Calculated properties

When InSnS3 (space group P-31m) is calculated with hybrid DFT (HSE06), the theoretical monolayer energy gap is 1.84 eV. We ran r2SCAN+rVV10 on TaTe6Ti2 (space group No. 12) and found that its theoretical monolayer energy gap is 0.00 eV. We ran r2SCAN+rVV10 on C5H6O7U (space group P21) and found that its theoretical monolayer energy gap is 2.89 eV and its theoretical monolayer bandgap with SOC is 2.47 eV. We ran hybrid DFT (HSE06) on SbSiTe3 (space group No. 148) and found that its theoretical monolayer energy gap is 1.57 eV. We ran r2SCAN+rVV10 on Be2(AsO4)(OH)·2H2O (space group No. 14) and found that its theoretical monolayer energy gap is 5.38 eV and its theoretical lowest single-layer direct bandgap is 5.39 eV. We ran r2SCAN+rVV10 on Ni3Bi2 (space group P-3m1) and found that its theoretical monolayer energy gap is 0.00 eV. We ran hybrid DFT (HSE06) on F6Ga2Zr (space group No. 12) and found that its theoretical monolayer energy gap is 5.13 eV. When F2NiO6S2 (space group No. 147) is calculated with hybrid DFT (HSE06), the theoretical monolayer energy gap is 5.93 eV. When Mn3S8Te (space group No. 166) is calculated with hybrid DFT (HSE06), the theoretical monolayer energy gap is 0.22 eV. When BCaCo (space group No. 129) is calculated with r2SCAN+rVV10, the theoretical monolayer energy gap is 0.00 eV. We ran hybrid DFT (HSE06) on AsAuO4 (space group No. 9) and found that its theoretical monolayer energy gap is 3.64 eV. We ran hybrid DFT (HSE06) on CH4LiN3 (lithium guanidinate) (space group No. 14) and found that its theoretical monolayer energy gap is 4.22 eV. We ran r2SCAN+rVV10 on FePtTe4 (space group No. 10) and found that its theoretical monolayer energy gap is 0.00 eV. When C12H10Cl2CsN2O4 (space group No. 2) is calculated with hybrid DFT (HSE06), the theoretical monolayer energy gap is 0.75 eV. When LiUI4 (space group C2/m) is calculated with hybrid DFT (HSE06), the theoretical monolayer energy gap is 2.25 eV. We ran hybrid DFT (HSE06) on NbS2 (niobium(IV) sulfide) (space group No. 63) and found that its theoretical monolayer energy gap is 0.69 eV. We ran r2SCAN+rVV10 on Se4SnZr (space group No. 36) and found that its theoretical monolayer energy gap is 1.11 eV, its theoretical lowest single-layer direct bandgap is 1.18 eV and its theoretical monolayer bandgap with SOC is 1.09 eV. When Sn2O3 (ditin trioxide) (space group No. 148) is calculated with hybrid DFT (HSE06), the theoretical monolayer energy gap is 3.97 eV. When UH2Br (space group R-3m) is calculated with hybrid DFT (HSE06), the theoretical monolayer energy gap is 1.69 eV. When Cl6CrSc (space group No. 5) is calculated with hybrid DFT (HSE06), the theoretical monolayer energy gap is 4.25 eV. When Y3MgC3 (space group Pmma) is calculated with r2SCAN+rVV10, the theoretical monolayer energy gap is 0.00 eV. We ran hybrid DFT (HSE06) on AcITl (space group No. 164) and found that its theoretical monolayer energy gap is 0.80 eV. When Sr2MgI6 (space group C2/m) is calculated with hybrid DFT (HSE06), the theoretical monolayer energy gap is 4.70 eV. When CdClF (space group R-3m) is calculated with hybrid DFT (HSE06), the theoretical monolayer energy gap is 4.84 eV. We ran hybrid DFT (HSE06) on Br4ORbW (space group No. 12) and found that its theoretical monolayer energy gap is 1.34 eV. When BaBi2O4 (space group No. 12) is calculated with hybrid DFT (HSE06), the theoretical monolayer energy gap is 4.41 eV. We ran hybrid DFT (HSE06) on Br6Li2Th (space group No. 162) and found that its theoretical monolayer energy gap is 5.56 eV. We ran hybrid DFT (HSE06) on NbP2S8 (space group No. 64) and found that its theoretical monolayer energy gap is 2.35 eV. We ran hybrid DFT (HSE06) on MnPaI6 (space group C2/m) and found that its theoretical monolayer energy gap is 3.00 eV. We ran hybrid DFT (HSE06) on YVS4 (space group P-1) and found that its theoretical monolayer energy gap is 2.34 eV. We ran r2SCAN+rVV10 on Ni5SnTe2 (space group I4/mmm) and found that its theoretical monolayer energy gap is 0.00 eV. When Cl8Ga2Mg3 (space group No. 12) is calculated with hybrid DFT (HSE06), the theoretical monolayer energy gap is 5.36 eV.